First-principles data

RPBE on rescaled PBEsol geometries run on Co in P63/mmc, step along [-12-10] (that of faces tilted towards (0001)) on the (10-11) surface, unreconstructed, terrace ending in a close pair of planes, one layer high, from the vicinal (30-34) surface with terraces 14.5 Å wide, lowest-energy edge termination in PBEsol, whose least coordinated atom is Co with 7 neighbours (remark: such dipoles came out smaller than the few measured ones) finished: step-edge dipole p_step per unit cell along the step (positive if the work function drops) = 0.118 D
LDA on rescaled PBEsol geometries run on TiN in Fm-3m, no. 225, A step (close-packed, with a square microfacet) on the Ti-ended (111) surface, monolayer-high step from the (335) vicinal, 9.5 Å wide terraces, unreconstructed, second-lowest-energy termination (PBEsol, μ midway between pure-element limits), nitrogen-rich by 0.33 atoms per period vs crystal and terraces, least-coordinated Ti has 3 neighbours (remark: such dipoles came out smaller than the few measured ones) finished: step-edge dipole p_step per unit cell along the step (positive if the work function drops) = 0.419 D